First-principles data

| crystal | space group | functional | calculated E_gap [eV] |
|---|---|---|---|
| Ta3Ti2Ru7 | P-3m1 | MS0 | 0.00 |